Calculated properties

At the LAK level, LiCu$_2$Si [Fm-3m] (DFT-r2SCAN optimised crystal structure) shows a mean Fermi velocity of 11.1 ×10⁵ m/s.

According to r²SCAN + SOC, RhTe2 [Pa-3] (r2SCAN structure) has a mean Fermi velocity of 4.57 ×10⁵ m/s.

At the LAK level, WGe2 [Pnma] (r2SCAN structure, axes b < a < c) shows a mean Fermi velocity of 4.21 ×10⁵ m/s.

According to DFT-r2SCAN, CsCl-type CaPd [Pm-3m] (r2SCAN structure) has a mean Fermi velocity of 8.09 ×10⁵ m/s.

According to LAK, Ni$_2$B [I4/mcm] (DFT-r2SCAN optimised crystal structure) has a mean Fermi velocity of 4.03 ×10⁵ m/s.

At the DFT-PBEsol level, Ir$_2$Si [Pnma] (relaxed using the r2SCAN functional, b the shortest axis and c the longest) shows a mean Fermi velocity of 3.44 ×10⁵ m/s.

At the DFT-r2SCAN level, Ca$_5$Pb$_3$ [P6$_3$/mcm] (DFT-r2SCAN optimised crystal structure) shows a mean Fermi velocity of 2.61 ×10⁵ m/s.

According to DFT-PBEsol, Hf$_2$Al [I4/mcm] (DFT-r2SCAN optimised crystal structure) has a mean Fermi velocity of 3.49 ×10⁵ m/s.

According to DFT-r2SCAN, SrAg$_2$ [Imma] (relaxed using the r2SCAN functional, a the shortest axis and c the longest) has a mean Fermi velocity of 7.86 ×10⁵ m/s.

According to r²SCAN + SOC, YZnSn$_2$ [P4/nmm] (DFT-r2SCAN optimised crystal structure) has a mean Fermi velocity of 8.23 ×10⁵ m/s.

At the DFT-PBEsol level, Lu$_5$Ge$_3$C [P6$_3$/mcm] (DFT-r2SCAN optimised crystal structure) shows a mean Fermi velocity of 2.69 ×10⁵ m/s.

At the r²SCAN + SOC level, Ca$_3$Ga$_5$ [Cmcm] (relaxed using the r2SCAN functional, a the shortest axis and c the longest) shows a mean Fermi velocity of 5.60 ×10⁵ m/s.

At the DFT-HSE06 level, nickeline (NiAs) [P63/mmc] (r2SCAN structure) (remark: the lattice has imaginary phonons at 295 K in one or more functionals) shows a mean Fermi velocity of 10.1 ×10⁵ m/s.

According to DFT-r2SCAN, filled skutterudite LaOs$_4$Sb$_{12}$ (DFT-r2SCAN optimised crystal structure) has a mean Fermi velocity of 2.64 ×10⁵ m/s.

According to DFT-HSE06, ZrNi$_4$Zn [F-43m] (DFT-r2SCAN optimised crystal structure) has a mean Fermi velocity of 4.01 ×10⁵ m/s.

According to LAK, YNi$_2$Ge$_2$ [I4/mmm] (DFT-r2SCAN optimised crystal structure) has a mean Fermi velocity of 5.44 ×10⁵ m/s.

At the DFT-HSE06 level, LaIrAs [I4$_1$md] (DFT-r2SCAN optimised crystal structure) shows a mean Fermi velocity of 5.14 ×10⁵ m/s.

At the LAK level, YCoIn5 [P4/mmm] (r2SCAN structure) shows a mean Fermi velocity of 7.29 ×10⁵ m/s.

According to DFT-HSE06, Mg$_3$Pd [P6$_3$cm] (DFT-r2SCAN optimised crystal structure) has a mean Fermi velocity of 8.74 ×10⁵ m/s.

At the r²SCAN + SOC level, RbAu$_5$ [P6/mmm] (DFT-r2SCAN optimised crystal structure) shows a mean Fermi velocity of 9.29 ×10⁵ m/s.

According to DFT-PBEsol, LaPdCd [P-62m] (DFT-r2SCAN optimised crystal structure) has a mean Fermi velocity of 3.91 ×10⁵ m/s.

At the DFT-HSE06 level, L12 Zr$_3$Al (DFT-r2SCAN optimised crystal structure) shows a mean Fermi velocity of 4.68 ×10⁵ m/s.

According to r²SCAN + SOC, LuAu$_2$ [I4/mmm] (DFT-r2SCAN optimised crystal structure) has a mean Fermi velocity of 8.29 ×10⁵ m/s.

According to DFT-r2SCAN, ScNiGe [Pnma] (relaxed using the r2SCAN functional, b the shortest axis and c the longest) has a mean Fermi velocity of 4.31 ×10⁵ m/s.